Computed values

With r2SCAN+rVV10, we obtain for a gain peak (mostly the antisymmetric N-C stretch of CH2 bonded to C and N; the higher in wavenumber of 2 such) in the infrared difference spectrum (after less before, reacting groups only, field normal to the surface, 20 cm-1 line width) of the step O-H* + Hf(NEt2)4 → O-Hf(NEt2)3* + HNEt2 on SiO2(101) (α-cristobalite, 4.9 single silanols/nm²) (1.6 nm² cell) (remark: such values missed their lab check in r2SCAN+rVV10; the product may have lower forms) a harmonic wavenumber of 1171 cm-1.